{"formula": "PtBr2", "sg": "C2/m", "xc": "r2SCAN+rVV10", "volume per atom [Å3/atom]": 27}
{"formula": "MnPt15Al4", "sg": "Cmmm", "xc": "r2SCAN meta-GGA", "ρ [g/cm³]": 16.72, "energy relative to the most stable decomposition products [meV atom⁻¹]": 117, "atomisation energy per atom [eV atom⁻¹]": 5.71, "N(EF) [per eV per atom]": 0.61}
{"formula": "LiBaInP2", "sg": "C2/m", "xc": "GGA-PBE", "net magnetization [μB/atom]": 0.0}
{"formula": "PdI2Br", "sg": "C2/m", "xc": "r2SCAN+rVV10", "ρ [g/cm³]": 6.17, "energy relative to the most stable decomposition products [meV atom⁻¹]": 15, "atomisation energy per atom [eV atom⁻¹]": 2.46}
{"formula": "Li4Zn2GeSi", "sg": "P-6m2", "xc": "r2SCAN meta-GGA", "net magnetization [μB/atom]": 0.0}
{"formula": "Ir3S8", "sg": "R-3", "xc": "r2SCAN meta-GGA", "bulk modulus [GPa]": 124}
{"formula": "MoN2", "sg": "P6_3/mmc", "xc": "r2SCAN meta-GGA", "shear modulus of elasticity [GPa]": 217, "Young's modulus (Y) [GPa]": 539}
{"formula": "NH4FeS2", "sg": "C2/c", "xc": "r2SCAN+rVV10", "volume per atom [Å3/atom]": 13}
{"formula": "NiAs-type IrSn", "sg": "P6_3/mmc", "xc": "GGA-PBE", "net magnetization [μB/atom]": 0.0}
{"formula": "Tl3YI6", "sg": "R3", "xc": "r2SCAN+rVV10", "net magnetization [μB/atom]": 0.0}
{"formula": "U2Ge3Si3", "sg": "Pmmm", "xc": "r2SCAN meta-GGA", "volume per atom [Å3/atom]": 18}
{"formula": "SrCoGe2O6", "sg": "P-31m", "xc": "r2SCAN+U", "remark": "the magnetic order is undecided", "net magnetization [μB/atom]": 0.3}
{"formula": "zinc-blende MnS", "xc": "GGA-PBE", "ΔHf [eV atom⁻¹]": -0.6, "lab value": "formation enthalpy = -47.6 kcal/mol, or -1.03 eV/atom (β, sphalerite, 298 K)"}
{"formula": "Co3TeO6", "sg": "R3", "xc": "r2SCAN+U+rVV10", "ρ [g/cm³]": 6.21}
{"formula": "LiBF4", "sg": "I-4", "xc": "r2SCAN meta-GGA", "ΔHf [eV atom⁻¹]": -3.2, "lab value": "LiBF4 (P3121): formation enthalpy = -1876 kJ/mol (298 K)"}
{"formula": "Ba2SeIBr", "sg": "P21/m", "xc": "GGA-PBE", "volume per atom [Å3/atom]": 47}
{"formula": "Li2PtSi3", "sg": "P63/mmc", "xc": "r2SCAN meta-GGA", "shear modulus of elasticity [GPa]": 68, "Young's modulus (Y) [GPa]": 170}
{"formula": "LaCdFe2O6", "sg": "Pmc2_1", "xc": "r2SCAN+U", "remark": "the magnetic order is undecided", "net magnetization [μB/atom]": 0.0}
{"formula": "YPt2Tl", "sg": "Pmma", "xc": "r2SCAN meta-GGA", "volume per atom [Å3/atom]": 22}
{"formula": "Cs2ZnPdCl6", "sg": "Fm-3m", "xc": "r2SCAN meta-GGA", "volume per atom [Å3/atom]": 26}
{"formula": "Na2PtP2", "sg": "P21/c", "xc": "r2SCAN+rVV10", "volume per atom [Å3/atom]": 18}
{"formula": "LuBi(BO3)2", "sg": "Pc", "xc": "GGA-PBEsol", "ρ [g/cm³]": 6.97}
{"formula": "Ag3Cu3Mn2O10", "sg": "P-1", "xc": "r2SCAN+U", "energy relative to the most stable decomposition products [meV atom⁻¹]": 30, "N(EF) [per eV per atom]": 0.01}
{"formula": "Sb2As2Te3", "sg": "R-3m", "xc": "r2SCAN+rVV10", "ΔHf [eV atom⁻¹]": 0.0}